DFT results

PBEsol+SOC run on MoNbSeTe3 (P3m1) finished: N(E) within ~0.2 eV of EF = 0.604 states/eV per atom, largest on-site spin moment = 0.024 μB
GGA-PBEsol run on Mn3VNb2 (P4/mmm), biaxially strained by +3% in the (110) plane, cell otherwise fixed finished: N(E) within ~0.2 eV of EF = 0.407 states/eV per atom, E(ε) − E(0) = 37.66 meV per atom, mean in-plane normal stress in the tension-positive convention = 14.30 GPa
r²SCAN run on Cu3Ca2Si (R-3m) finished: N(E) within ~0.2 eV of EF = 0.426 states/eV per atom, ħω_p (directional average) = 4.953 eV, ħω_p,ab = 4.379 eV, free-carrier plasma energy in the c direction = 5.936 eV, directionally averaged resistivity–mean free path product = 13.58 10⁻¹⁶ Ω m², basal-plane ρλ = 16.61 10⁻¹⁶ Ω m²
SG4 run on GaTa3 (Pm-3n) finished: heat of formation = -0.1 eV atom⁻¹